DFT results

DFT (PBEsol) run on tetragonal FePd₂Co₅ in I4/mmm, No. 139, under an applied pressure of 1.5 GPa finished: net magnetization = 1.45 Bohr magnetons per atom
DFT (PBEsol) run on In3TiSn2O6 in C2/m finished: volume = 15.0 Å³ per atom